Calculated properties

NASICON-type Na3Fe2(PO4)3 [C2/c] by r2SCAN+U => Fe 3d orbital occupancy per atom 5.6, Fe 3d-band center vs. VBM (occupied states) -5.78 eV, P 3p orbital occupancy per atom 1.0, P 3p-band center vs. VBM (occupied states) -4.98 eV, O 2p orbital occupancy per atom 5.1, O 2p-band center vs. VBM (occupied states) -2.75 eV
Y-Pt-Zn compound Y3Pt4Zn2 [C2/m] by DFT-r2SCAN => average Y Bader charge 1.82 e, average Pt Bader charge -1.45 e, average Zn Bader charge 0.18 e
strontium ytterbium iridium oxide (Sr7YbIr2O12) [R32] by DFT-r2SCAN => DOS at EF with SOC 0.38 per eV per atom
Ni-Cu-Au compound NiCuAu2 [Cmmm] by DFT-r2SCAN => plasma frequency 4.08 eV, Fermi velocity vF (rms) 5.56 ×10⁵ m/s, resistivity–mean free path product (ρλ) 18.1 ×10⁻¹⁶ Ω m², lowest free-carrier plasma energy 3.68 eV, highest plasma frequency ωp in any direction 4.46 eV, product of resistivity and electron mean free path along the most favourable axis 15.5 ×10⁻¹⁶ Ω m²